Calculated properties

Calculations on one V atom on free-standing pristine monolayer 1H-WSe2 (where it lands, in a periodic sheet of 81 atoms) with HSE06+rVV10 on r²SCAN+rVV10 geometries yield a highest filled level relative to the vacuum (on the atom's side) of -4.03 eV and a lowest empty level relative to the vacuum (on the atom's side) of -3.25 eV.
With r²SCAN+rVV10, we obtain for single Na adatom on freestanding single-layer h-BN with an B-centred tetravacancy (central B and its three neighbours removed) (as-landed position, N_sheet = 68 with PBC) a highest filled level relative to the vacuum (on the atom's side) of -2.47 eV and a lowest empty level relative to the vacuum (on the atom's side) of -2.07 eV.
Calculations on one Rh atom on free-standing monolayer 1H-MoS2 with two S vacancies, one in each face and as close as they can be, at 6% biaxial tension (where it lands, in a periodic sheet of 79 atoms) with HSE06+rVV10 on r²SCAN+rVV10 geometries yield a highest filled level relative to the vacuum (on the atom's side) of -6.11 eV and a lowest empty level relative to the vacuum (on the atom's side) of -5.36 eV.
With r²SCAN+rVV10, we obtain for one Sb atom on defect-free freestanding single-layer 1H-WS2 (as-landed position, N_sheet = 81 with PBC) a highest filled level relative to the vacuum (on the atom's side) of -5.52 eV and a lowest empty level relative to the vacuum (on the atom's side) of -3.96 eV.
Calculations on single Sb atom on freestanding pristine monolayer GaSe (as-landed position, N_sheet = 64 with PBC) with r²SCAN+rVV10 yield a highest filled level relative to the vacuum (on the atom's side) of -5.48 eV and a lowest empty level relative to the vacuum (on the atom's side) of -3.61 eV.
With r²SCAN+rVV10, we obtain for one Co atom on unsupported 1T-PtSe2 monolayer with one missing Pt atom (where the adatom comes to rest from above, 2D periodic sheet model with 47 atoms) (remark: the spin state depends on the k-mesh) a highest filled level relative to the vacuum (on the atom's side) of -4.89 eV and a lowest empty level relative to the vacuum (on the atom's side) of -4.53 eV.
Calculations on one Ca atom on free-standing monolayer h-BN with a six-atom hole (one ring) whose 6 rim atoms each carry one H (as-landed position, N_sheet = 72 with PBC) with r²SCAN+rVV10 yield a highest filled level relative to the vacuum (on the atom's side) of -3.43 eV and a lowest empty level relative to the vacuum (on the atom's side) of -2.01 eV.
Calculations on single Mg atom on Te-deficient freestanding monolayer 1H-MoTe2, one Te atom removed from the top surface (where the adatom comes to rest from above, 2D periodic sheet model with 62 atoms) with r²SCAN+rVV10 yield a highest filled level relative to the vacuum (on the atom's side) of -4.82 eV and a lowest empty level relative to the vacuum (on the atom's side) of -3.95 eV.
Calculations on one Pd atom on free-standing pristine monolayer 1T-PtSe2 (where it lands, in a periodic sheet of 48 atoms) with r²SCAN+rVV10 yield a highest filled level relative to the vacuum (on the atom's side) of -5.31 eV and a lowest empty level relative to the vacuum (on the atom's side) of -4.43 eV.
Calculations on Fe single atom on defective free-standing 1H-WS2 monolayer with a four-atom vacancy (1 W + 3 neighbouring S) cut from the upper side (where the adatom comes to rest from above, 2D periodic sheet model with 77 atoms) with HSE06+rVV10 on r²SCAN+rVV10 geometries yield a highest filled level relative to the vacuum (on the atom's side) of -5.99 eV and a lowest empty level relative to the vacuum (on the atom's side) of -5.41 eV.
Calculations on Cr adatom on free-standing 1L 1H-MoSe2 with one V_Mo point defect (as-landed position, N_sheet = 80 with PBC) with HSE06+rVV10 on r²SCAN+rVV10 geometries yield a highest filled level relative to the vacuum (on the atom's side) of -5.76 eV and a lowest empty level relative to the vacuum (on the atom's side) of -4.36 eV.
With HSE06+rVV10 on r²SCAN+rVV10 geometries, we obtain for one Cu atom on free-standing pristine monolayer 1T-ZrS2 (where it lands, in a periodic sheet of 48 atoms) (remark: the spin state depends on the k-mesh) a highest filled level relative to the vacuum (on the atom's side) of -5.29 eV and a lowest empty level relative to the vacuum (on the atom's side) of -4.98 eV.
With HSE06+rVV10 on r²SCAN+rVV10 geometries, we obtain for one Sb atom on free-standing pristine monolayer 1H-WSe2 (where it lands, in a periodic sheet of 81 atoms) a highest filled level relative to the vacuum (on the atom's side) of -5.51 eV and a lowest empty level relative to the vacuum (on the atom's side) of -3.50 eV.
With HSE06+rVV10 on r²SCAN+rVV10 geometries, we obtain for lone Sc atom on a substrate-free h-BN monolayer having a divacancy (as-landed position, N_sheet = 70 with PBC) a highest filled level relative to the vacuum (on the atom's side) of -3.34 eV and a lowest empty level relative to the vacuum (on the atom's side) of -2.09 eV.
With r²SCAN+rVV10, we obtain for Li on free-standing 1L h-BN with a V_B whose 3 under-coordinated rim atoms are replaced by O (as-landed position, N_sheet = 71 with PBC) a highest filled level relative to the vacuum (on the atom's side) of -2.34 eV and a lowest empty level relative to the vacuum (on the atom's side) of -1.71 eV.
With r²SCAN+rVV10, we obtain for single Ru atom on unsupported 1H-phase WSe2 monolayer with a pore left by removing one W and its full shell of six Se (as-landed position, N_sheet = 74 with PBC) a highest filled level relative to the vacuum (on the atom's side) of -5.25 eV and a lowest empty level relative to the vacuum (on the atom's side) of -4.92 eV.
With r²SCAN+rVV10, we obtain for lone molybdenum atom on a free-standing one-layer 1T-SnS2 membrane with two S vacancies, one in each face and as near each other as possible (as-landed position, N_sheet = 46 with PBC) a highest filled level relative to the vacuum (on the atom's side) of -6.04 eV and a lowest empty level relative to the vacuum (on the atom's side) of -5.22 eV.
Calculations on one Cr atom on free-standing monolayer 1T-SnS2 with one S vacancy in the upper face (where it lands from above, in a periodic sheet of 47 atoms) with r²SCAN+rVV10 yield a highest filled level relative to the vacuum (on the atom's side) of -5.70 eV and a lowest empty level relative to the vacuum (on the atom's side) of -5.28 eV.
With HSE06+rVV10 on r²SCAN+rVV10 geometries, we obtain for one Sc atom on free-standing monolayer 1H-WSe2 with one Se vacancy in the upper face (where it lands from above, in a periodic sheet of 80 atoms) a highest filled level relative to the vacuum (on the atom's side) of -4.89 eV and a lowest empty level relative to the vacuum (on the atom's side) of -3.83 eV.
With HSE06+rVV10 on r²SCAN+rVV10 geometries, we obtain for one Co atom on free-standing single-layer h-BN with one missing B atom, under 6% biaxial tensile strain (as-landed position, N_sheet = 71 with PBC) a highest filled level relative to the vacuum (on the atom's side) of -6.75 eV and a lowest empty level relative to the vacuum (on the atom's side) of -3.65 eV.
Calculations on Cu single atom + V_S(top) + V_S(bottom), same column, in free-standing 1H-WS2 monolayer (as-landed position, N_sheet = 79 with PBC) with HSE06+rVV10 on r²SCAN+rVV10 geometries yield a highest filled level relative to the vacuum (on the atom's side) of -5.11 eV and a lowest empty level relative to the vacuum (on the atom's side) of -4.22 eV.
With HSE06+rVV10 on r²SCAN+rVV10 geometries, we obtain for W single atom + V_Te(top) + V_Te(bottom), same column, in free-standing 1H-MoTe2 monolayer (as-landed position, N_sheet = 61 with PBC) a highest filled level relative to the vacuum (on the atom's side) of -5.04 eV and a lowest empty level relative to the vacuum (on the atom's side) of -4.09 eV.
Calculations on a single W atom on unsupported pristine trigonal-prismatic (1H) monolayer WSe2 at 4% equibiaxial tensile strain (as-landed position, N_sheet = 81 with PBC) with r²SCAN+rVV10 yield a highest filled level relative to the vacuum (on the atom's side) of -4.66 eV and a lowest empty level relative to the vacuum (on the atom's side) of -4.37 eV.
With r²SCAN+rVV10, we obtain for single Ga atom on Se-deficient freestanding monolayer 1H-MoSe2, one Se atom removed from the top surface (where the adatom comes to rest from above, 2D periodic sheet model with 80 atoms) a highest filled level relative to the vacuum (on the atom's side) of -5.46 eV and a lowest empty level relative to the vacuum (on the atom's side) of -4.57 eV.